Compound; Space group; Theory; Remark; Mixing enthalpy with respect to I4̄2m Li₂PbGeS₄ and I4̄2m Na₂PbGeS₄ [meV/atom]
NaLiPbGeS₄; I4̄; PBE0; doubtful: the cell and its end members may not have kept one structure; 0.658